DFT results

Formula, Symmetry, System, Method, Remark, Result
the reaction CH2NH* → CH2N* + H* on Hf/N-terminated HfN(100), -, -, rev-vdW-DF2, the program warned about an electronic state, N-H distance in the transition state (breaking bond) 1.55 Å; magnitude of the transition state's imaginary frequency (rigid slab) 839 cm-1; net Bader charge on the adsorbate in the transition state -1.11 e; zero-point correction to the forward barrier -0.17 eV
pristine TiN(100), -, "MoF6 adsorbed on a full inhibitor layer of 3-hexyne (bound by hexyne → C6H9* + ½ H2; 2.8 per nm²), less one molecule per cell,, 1.78 nm² cell", r2SCAN+rVV10, not checked against measurements; its electronic state is in doubt, molecular adsorption energy (negative if bound) -4.96 eV
gas-phase reaction Sc(Me-amd)3 → Sc(CH3NC(CH2)NCH3)(Me-amd) + HMe-amd, -, "HMe-amd: N,N'-dimethylacetamidine, Me-amd: N,N'-dimethylacetamidinate", r2SCAN+rVV10//PBE0-D3(BJ), the same calculation in ωB97M-V missed its lab check on main-group barriers; the saddle lies below the separated products, activation enthalpy at 298 K (one step) 150.2 kJ/mol
Al(CH3CH(CH2)CH3)2Br adsorbed on Al/Sc-terminated Al3Sc(111), -, -, rev-vdW-DF2, this method missed its lab check, "adsorption energy (negative if bound) -1.94 eV; formation energy (against Al(s), HBr(g), CH4(g) and H2(g)) 2.06 eV"
amorphous In-Ga-Zn oxide (In:Ga:Zn = 1:2:1), -, "In atom (bonded to 6 O at 2.11 to 2.27 Å), defect-free, quenched sample 1", DFT-r2SCAN, "such values missed their lab check, which had only other elements; a learned potential made the glass; the sign means little, as η is near 1", quadrupole coupling C_Q of ¹¹⁵In 159 MHz; field-gradient asymmetry η 0.99
EtCOOH adsorbed on amorphous Al2O3 with 7.2 OH per nm², -, "coverage 0.90 per nm², intact", HSE06-D3//r2SCAN+rVV10, "not checked against measurements; one small patch, and a learned potential made the glass; the surface is metastable, as it has a lower form", adsorption energy (negative if bound) -1.41 eV
amorphous Si3N4 with 4.3 NH2 and 4.3 NH per nm², -, "reaction RuO4 → RuO4* (in which the surface's Si-N bond parts) at a full inhibitor layer of butyltrihydroxysilane (bound by Si(nBu)(OH)3 + NH2* → SiC4H11O3* + NH3; 3.4 per nm²), 1.16 nm² cell", r2SCAN+rVV10, "not checked against measurements; a structure isn't fully relaxed; from a constrained structure, not a true saddle; its edge-sharing tetrahedra may be unusually reactive; its electronic state is in doubt; one patch of a glass that a learned potential made; the slab has a lower form", "transition-state energy (relative to the separated reactants) 2.49 eV; activation barrier (from the adsorbed state) 2.93 eV; shift of the transition-state energy by the inhibitor (inhibited less uninhibited surface, each at its best site) 2.09 eV"
zinc-blende cadmium sulfide, F-43m, Ru interstitial defect (Ru_{i}), DFT-HSE06, a lower state may be missing; less sure for a partly filled d or f shell; a charge may not be stable; this method missed its lab check, transition level above valence band (+3/+2) 0.08 eV; transition level below conduction band (+3/+2) 2.03 eV
I(ads) on tetragonal MoSi2(112) with Si termination and 19.4 Mo(ads) per nm² already present, -, 1.24 nm² cell, rev-vdW-DF2, this method missed its lab check on clean surfaces; the surface itself rearranges; the layer rearranges into a lower form than its reference, adsorption energy (negative if bound) -4.32 eV; change in adsorption energy from the clean surface (positive if weaker) -1.61 eV
hydroxylated α-cristobalite SiO2(101) with 4.9 single silanols per nm², -, "reaction O-GaMe2* + H2O + H2O → O-GaMe(OH)* + CH4 + H2O (co-reactant's ligand exchange; following O-H* + GaMe3 → O-GaMe2* + CH4; the grafted Ga is bonded to one O and one OH of the surface), 1.63 nm² cell", r2SCAN+rVV10, -, Bader charge of the reacting Ga atom at the transition state 1.66 e; Bader charge of the reacting C atom at the transition state -0.53 e
"Si:B (Fd-3m, 3.12 at.% substitutional, N_B = 1.5×10²¹ cm⁻³)", -, "periodic array of neutral dopants, at the undoped r2SCAN lattice, no spin-orbit coupling", LAK on r2SCAN geometries, the same calculation in HSE06 missed its lab check, calculated change in the band gap (undoped host with as many holes in jellium) 0.032 eV; optical effective mass (undoped host with as many holes in jellium) 0.411 m_e; unscreened plasma energy (undoped host with as many holes in jellium) 2.28 eV
clean Cu(111), -, "ordered monolayer of the sulfonic acid C10H5F17O3S (R-SO3H → RSO3* + ½ H2, R = 1H,1H,2H,2H-perfluorodecyl), 3.04 molecules per nm², 1 per cell", r2SCAN+rVV10 on rev-vdW-DF2 geometries, this kind of calculation missed its lab check; such changes were mostly too negative, change in work function on coating -0.06 eV
"HfN/Al0.67Sc0.33N/HfN stack in short circuit ((0001)-oriented wurtzite film, N-terminated (111) electrodes)", -, "8 cation planes thick, ordered alloy with zigzag chains of the rarer cation, rock-salt HfN strained to fit the film, abrupt single-domain model", RPBE on r2SCAN+rVV10 geometries, the same calculation in r2SCAN+rVV10 missed its lab check; an electrode reconstructed; includes any change in the interface's bonding, change in the electron barrier on polarization switching (pointing away from the electrode minus toward it) 0.75 eV
GaAs (gallium arsenide), -, "F-for-As substitution (F_{As}), charge +1, spin 1/2, about Cs symmetry, nucleus: As with 4 Ga at 2.45 to 2.48 Å, 2.48 Å from the atom with the most spin", DFT-HSE06, this charge is never the stable one; the isotropic part lacks core polarization; in a test radical the isotropic part was over 25% off the all-electron value, isotropic ⁷⁵As hyperfine coupling a 62.9 MHz; axial ⁷⁵As hyperfine coupling b (A∥ = a + 2b) 11.2 MHz
TiSi2, Fddd, "free-standing 1.7 nm thick (001) film, with a the shortest axis and c the longest, 8 atomic layers, with 5.1 N atoms/nm² adsorbed in an ordered layer on the top face", PBEsol on rescaled r2SCAN geometries, functionals differ widely on its moments, density of states at the Fermi level (per atom of the conductor) 0.476 states/(eV atom)
Si–C bond-breaking reaction of Si(OH)3-CH(SiH3)2 (a cluster modeling SiC or SiCO) with F⁻ in water, -, "3 further explicit waters, etchant at 1 mol/L, associative path", PBE0-D3(BJ)/SMD//B3LYP-D4, this method missed its lab check, "Gibbs energy barrier at 25 °C (largest rise from the reactants or any minimum reached first) 106.2 kJ/mol; log10 of the Eyring rate per bond in s⁻¹ (25 °C, 1 mol/L of etchant) -5.8"
bare bixbyite-type Y2O3(111), -, "reaction Y(hfac)* + Hhfac(g) → Y(hfac)2* + H* (on O) at a top Y atom (originally bonded to 5 O), 1.94 nm² cell", HSE06-D3(BJ)//r2SCAN+rVV10, not checked against measurements; a state may be metastable, reaction energy of the ligand's uptake -2.28 eV
gaseous ZrF(OH)3, -, name: fluorotrihydroxozirconium, PBE0-D3(BJ)//ωB97X-D3(BJ), not checked against measurements, vertical ionization energy 11.01 eV; adiabatic ionization energy 10.55 eV
an isolated pair of neutral Cr and Cs atoms, -, "lowest electronic state found, head-on collision, by centre-of-mass energy", scalar-relativistic MP2, not checked against measurements, distance of closest approach (at 10 eV) 1.734 Å; distance of closest approach (at 100 eV) 1.128 Å; distance of closest approach (at 1000 eV) 0.619 Å; distance of closest approach (at 3000 eV) 0.4416 Å
a free-standing (010) film of 6 cation layers cut from monoclinic (P21/c) ZrO2, -, with 1 × (3 O replaced by 2 N) on each face per 27 Å² cell, LDA on r2SCAN+rVV10 geometries, not checked against measurements, "surface energy (mean of both faces, relative to the crystal and free NH3 and H2O at 0 K) 5.14 J/m²; energy relative to the bulk monoclinic (P21/c) phase and free NH3 and H2O at 0 K 1433.2 meV per cation; energy change from the bare film (per 3 O replaced by 2 N, taking up NH3 and giving off H2O, negative if favorable) 5.956 eV; magnitude of the difference between its faces' vacuum levels 0.00 eV"
cubic Y3Ni6Ga2, Im-3m, r2SCAN structure, DFT-r2SCAN, -, mean Fermi velocity 2.41 ×10⁵ m/s
decomposition of surface-bound CH3CH2OH to surface-bound CH2CH2OH and H on Rh(111) with 9.9 coadsorbed CO per nm², -, 1.01 nm² cell, RPBE//rev-vdW-DF2, -, "reverse activation barrier from the separately adsorbed products 0.39 eV; energy of the transition state less that on the clean surface, both relative to the gas 1.27 eV"
Mo-on-Mo(110) thermal ALD with a Mo(EtPh)2 dose ahead of each H2O2 dose, -, "doses: 10 Pa for 2 s then 100 Pa for 10 s, with 5 s purges, PhEt: ethylbenzene", a mean-field microkinetic model on optB88-vdW//rev-vdW-DF2 (worse than guessing on published processes), "this model missed its lab check; the model has no sink for the precursor's carbon, so any that stays limits growth; saturation is unsure, as dense layers rebuild the surface; self-limited growth", net Mo growth per cycle (400 °C) 1.2 atoms/nm²
orthorhombic HfO2 (hafnium oxide), Pca21, "Ti–vacancy complex (Ti_{Hf}–Va_{O}), in its lowest form at each charge", DD-r2SCAN, not checked against measurements, "lowest principal value of the elastic dipole (positive if it expands the crystal) (charge +2, Fermi level at the valence band top) -14.7 eV; middle principal value of the elastic dipole (positive if it expands the crystal) (charge +2, Fermi level at the valence band top) -6.2 eV; highest principal value of the elastic dipole (positive if it expands the crystal) (charge +2, Fermi level at the valence band top) 0.6 eV"